First-principles data

At the PET-OMat-S (machine-learned potential) level, La₆Ni₄N₆SbP₃ (space group Amm2) shows a shear modulus (Hill average) of 64.04 GPa, a Young's modulus (Hill average) of 165.0 GPa, a highest zone-centre vibration of the computed cell of 741.1 cm⁻¹, an energy of mixing from La3Ni2N3P2 and La3Ni2N3Sb2 in the I4/mmm structure of 8.489 meV/atom, a Poisson's ratio (Hill average) of 0.288 and a longitudinal speed of sound in a polycrystal of 5.568 km/s.